{"compound": "RbNpF6", "space_group": "No. 148", "method": "r2SCAN shifted to the HSE06 gap", "ordinary refractive index at 589 nm": 1.55, "refractive index at 589 nm for light polarized along c": 1.58}
{"compound": "Y2Ni4ZnP3", "space_group": "No. 115", "method": "DFT (r2SCAN)", "Y 4d electron count per atom (filled states)": 2.4, "band center ε_4d − EF of occupied Y states [eV]": -3.15, "Ni 3d electron count per atom (filled states)": 8.9, "band center ε_3d − EF of occupied Ni states [eV]": -2.29, "Zn 3d electron count per atom (filled states)": 9.9, "band center ε_3d − EF of occupied Zn states [eV]": -7.72}
{"compound": "C14H14CdCl2N2O4", "space_group": "No. 2", "method": "r2SCAN+rVV10", "incompressibility [GPa]": 18}
{"compound": "Sr2CaRh4As3", "space_group": "No. 115", "method": "DFT (r2SCAN)", "C11 [GPa]": 154, "C12 [GPa]": 75.5, "C13 [GPa]": 76.3, "C33 [GPa]": 150, "C44 [GPa]": 41.8, "C66 [GPa]": 65.9}
{"compound": "La2Cu2Si3", "space_group": "No. 63", "method": "DFT (r2SCAN)", "volume per atom [Å³/atom]": 20}
{"compound": "Ni6Pd2N", "space_group": "No. 225", "method": "DFT (r2SCAN)", "real relative permittivity (n² − k²) at 633 nm": -9.7, "imaginary part of the dielectric constant at a wavelength of 633 nm": 23}
{"compound": "MoRu", "space_group": "No. 65", "method": "DFT (r2SCAN)", "unscreened Drude plasma energy [eV]": 5.07, "lowest principal unscreened plasma frequency [eV]": 4.28, "first (lowest) plasmon energy [eV]": 10.88, "solar absorptivity of the opaque material [%]": 35, "visible light transmittance of a 10 nm film [%]": 9, "width of the hyperbolic region [eV]": 0.00}
{"compound": "ZrTaAl", "space_group": "Imma", "method": "DFT (r2SCAN)", "distance between nearest tantalum atoms [Å]": 2.66, "distance between nearest aluminum atoms [Å]": 2.73, "first-neighbor distance r(Zr–Al) [Å]": 3.13}
{"compound": "Na5Ho4Si4O16F", "space_group": "No. 82", "method": "DFT (r2SCAN)", "remark": "4f levels left out", "band gap pressure coefficient [meV/GPa]": 59.5, "calculated derivative of the band gap with respect to ln V [eV]": -7.23, "calculated volume deformation potential of the minimum direct band gap [eV]": -7.54, "bulk modulus [GPa]": 121}
{"compound": "RbGa2Br8", "space_group": "No. 12", "method": "r2SCAN+rVV10", "E_f [eV atom⁻¹]": -1.0}
{"compound": "NiCoTe2", "space_group": "No. 72", "method": "r2SCAN+rVV10", "Ni 3d electron count per atom (filled states)": 8.9, "band center ε_3d − EF of occupied Ni states [eV]": -2.06, "Co 3d electron count per atom (filled states)": 7.8, "band center ε_3d − EF of occupied Co states [eV]": -2.51, "Te 5s electron count per atom (filled states)": 1.9, "band center ε_5s − EF of occupied Te states [eV]": -11.84}
{"compound": "ScOsGe", "space_group": "No. 189", "method": "DFT (r2SCAN)", "real relative permittivity (n² − k²) at 633 nm": 14, "imaginary part of the dielectric constant at a wavelength of 633 nm": 24}
{"compound": "La2Mg4FeCu", "space_group": "Amm2", "method": "DFT (r2SCAN)", "La 5d electron count per atom (filled states)": 2.9, "band center ε_5d − EF of occupied La states [eV]": -1.61, "La 4f electron count per atom (filled states)": 0.2, "band center ε_4f − EF of occupied La states [eV]": -1.11, "Fe 3d electron count per atom (filled states)": 6.9, "band center ε_3d − EF of occupied Fe states [eV]": -2.23}
{"compound": "CaLa2GeO6", "space_group": "R-3", "method": "DFT (r2SCAN)", "energy above hull (E_hull) [meV atom⁻¹]": 58, "cohesive energy (E_coh) [eV atom⁻¹]": 6.20, "mass per unit volume [g/cm³]": 6.16}
{"compound": "Cu2AuIn", "space_group": "Pmmn", "method": "DFT (r2SCAN)", "reflectivity (450 nm) [%]": 53, "reflectivity (550 nm) [%]": 55, "reflectivity (633 nm) [%]": 76, "reflectivity (650 nm) [%]": 79}
{"compound": "Ag2I2Cl5", "space_group": "No. 12", "method": "r2SCAN+rVV10", "CIELAB lightness L*": 51, "a*": 4, "colour coordinate b*": 4, "CIELAB chroma C*": 6}
{"compound": "ordered Rb0.25Li0.75PaO3", "space_group": "No. 204", "method": "DFT (r2SCAN)", "calculated SOC-corrected minimum direct gap [eV]": 3.06}
{"compound": "La4BiTe7", "space_group": "No. 115", "method": "r2SCAN+rVV10", "average partial charge on lanthanum by Bader partitioning [e]": 1.69, "average partial charge on bismuth by Bader partitioning [e]": -0.31, "average partial charge on tellurium by Bader partitioning [e]": -0.92}
{"compound": "PdSe2", "space_group": "No. 12", "method": "DFT (r2SCAN)", "PDOS(EF) of palladium 4d orbitals per eV per atom of Pd": 0.46, "PDOS(EF) of selenium 4p orbitals per eV per atom of Se": 0.42}
{"compound": "Y8BTe4Se3", "space_group": "No. 166", "method": "r2SCAN+rVV10", "PDOS(EF) of yttrium 4d orbitals per eV per atom of Y": 0.57, "PDOS(EF) of boron 2p orbitals per eV per atom of B": 0.072, "PDOS(EF) of tellurium 5s orbitals per eV per atom of Te": 0.003, "PDOS(EF) of tellurium 5p orbitals per eV per atom of Te": 0.071, "PDOS(EF) of selenium 4p orbitals per eV per atom of Se": 0.048}
{"compound": "Cs3Y3PuSe8", "space_group": "No. 166", "method": "r2SCAN+rVV10", "zz component of the Cs electric-field-gradient tensor in its principal axis system [×10²¹ V/m²]": -12.8, "EFG asymmetry (Cs)": 0.45, "Cs quadrupolar coupling constant CQ (absolute value) [MHz]": 1.06, "maximum cesium nuclear quadrupole resonance (NQR) frequency [MHz]": 0.223, "zz component of the Y electric-field-gradient tensor in its principal axis system [×10²¹ V/m²]": 1.90, "EFG asymmetry (Y)": 0.19}
{"compound": "CsEuTe3O8", "space_group": "No. 2", "method": "DFT (r2SCAN)", "zz component of the Cs electric-field-gradient tensor in its principal axis system [×10²¹ V/m²]": -8.19, "EFG asymmetry (Cs)": 0.06, "Cs quadrupolar coupling constant CQ (absolute value) [MHz]": 0.679, "maximum cesium nuclear quadrupole resonance (NQR) frequency [MHz]": 0.145}
{"compound": "ThNi5", "space_group": "No. 191", "method": "DFT (r2SCAN)", "real relative permittivity (n² − k²) at 633 nm": -7.9, "imaginary part of the dielectric constant at a wavelength of 633 nm": 29}
{"compound": "SrTaF6", "space_group": "R-3m", "method": "DFT (r2SCAN)", "volume per atom [Å³/atom]": 21}